First-principles data

Calculations on CsNaCu6S4 (R3m) with DD-r2SCANH with spin-orbit coupling yield a calculated band gap of 2.11 eV.
With HSE06, we obtain for LiYS2 (lithium yttrium sulfide) (C2/m) an energy of formation of -2.02 eV per atom.